First-principles data

According to ωB97M-V//PBE0-D3(BJ), the gas-phase reaction SiEt4 → SiHEt3 + C2H4 (remark: not checked against measurements) has a one-step activation enthalpy at 298 K of 359.4 kJ/mol, a one-step free-energy barrier, ΔG‡, at T = 298 K and p = 1 bar of 359 kJ/mol, a one-step free-energy barrier, ΔG‡, at T = 500 K and p = 1 bar of 357 kJ/mol and a one-step free-energy barrier, ΔG‡, at T = 700 K and p = 1 bar of 355 kJ/mol.

According to CCSD(T)//ωB97X-D3(BJ), the gas-phase dissociation Si(CF3)2 → Si(CF3) + CF3 (remark: not checked against measurements) has a BDE at 0 K of 2.97 eV.

At the PBE0-D3(BJ)/SMD//B3LYP-D4 level, the aqueous reaction H2O + H16Si10 (SMILES [SiH2]1[SiH]2[SiH2][SiH]3[SiH2][SiH]1[SiH2][SiH]([SiH2]2)[SiH2]3) → H16OSi10 (SMILES O[Si]12[SiH2][SiH]3[SiH2][SiH]([SiH2][SiH]([SiH2]3)[SiH2]1)[SiH2]2) + H2 (undissociated molecules at 1 mol/L in pure water, no explicit solvent) (remark: checked against only a few measurements) shows a G(products) − G(reactants) at 25 °C of -30.8 kJ/mol.

At the transition-state theory on optB88-vdW//r2SCAN+rVV10 level, the reaction O-H* + Ru(EtCp)2 → O-Ru(EtCp)* + EtCpH (Ru(EtCp)2 = bis(ethylcyclopentadienyl)ruthenium) at a full inhibitor layer of bis(dimethylamino)dimethylsilane (bound by SiMe2(NMe2)2 + H* → SiC4H12N* + C2H7N; 1.8 per nm²), less one molecule per cell, on amorphous Al2O3 with 7.2 OH per nm² (1.11 nm² cell, gas at 10 Pa) (remark: not checked against measurements; an unconfirmed saddle; one patch of a glass that a learned potential made; the slab has a lower form; with estimated vibrations) shows a log10(net TOF / s⁻¹) at 150 °C, without competing reactions of -11.3, a log10(net TOF / s⁻¹) at 250 °C, without competing reactions of -7.0 and a log10(net TOF / s⁻¹) at 350 °C, without competing reactions of -5.8.

At the DFT-PBEsol level, manganese atom replacing aluminum at the Σ3 [1-10](112) symmetric tilt grain boundary in NiAl of CsCl type (one solute atom per 0.80 nm²) (remark: not checked against measurements) shows a ΔW_sep per solute atom (Rice-Wang), solute at the most stable site of either fracture surface, negative for embrittlement of 0.31 eV.

At the r2SCAN with HSE06 band edges level, a Cr interstitial (Cr_i) in m-HfO2 (remark: a lower state may be missing; less sure for a partly filled d or f shell; the host's gap may be too narrow) shows an E(2+/+) - E_VBM of 3.62 eV, an E_CBM - E(2+/+) of 2.06 eV, an E(+/0) - E_VBM of 4.89 eV, an E_CBM - E(+/0) of 0.79 eV, an E(0/−) - E_VBM of 5.18 eV and an E_CBM - E(0/−) of 0.51 eV.

At the DFT-PBEsol level, the solute Mo on the (0001) surface of hexagonal Ru (No. 194) (unreconstructed, with the A step (close-packed, with a square microfacet), on the vicinal (01-19) surface with terraces 10.5 Å wide on average, between A and B steps in turn, one Mo per 8.1 Å of step, with Mo as an adatom on the terrace, in an hcp hollow) shows a magnetic moment on the Mo atom of 0.0 μB.

According to r2SCAN on HSE06 geometries, Cu on the Zr site (Cu_Zr) in monoclinic ZrO2 (charge -2, spin 1/2, about C1 symmetry, nucleus: O with 4 Zr at 2.14 to 2.26 Å, 4.41 Å from the atom with the most spin) has a CQ(¹⁷O) of -0.85 MHz and a spin density integrated over the atom's Voronoi cell of 0.007 electrons.